Calculated properties

According to SevenNet-l3i5 (machine-learned potential), Ca2CuFeO4 [P4/mmm, tetragonal] (remark: without LO-TO splitting) has a highest phonon wavenumber at q = 0 (without LO–TO splitting) of 526 cm^-1.

At the PBEsol level, Hg3Sb [Pmmm] (remark: without LO-TO splitting) shows a highest phonon wavenumber at q = 0 (without LO–TO splitting) of 129 cm^-1.

According to r2SCAN+D3(BJ)-ATM, Al2GaInN4 [I-4, tetragonal] (uniaxial strain ε = +2.4% along [100]) (remark: without LO-TO splitting) has a highest phonon wavenumber at q = 0 (without LO–TO splitting) of 719 cm^-1.

According to optB86b-vdW, tantalum carbide (TaC) [P63/mmc, hexagonal] (remark: without LO-TO splitting) has a highest phonon wavenumber at q = 0 (without LO–TO splitting) of 703 cm^-1.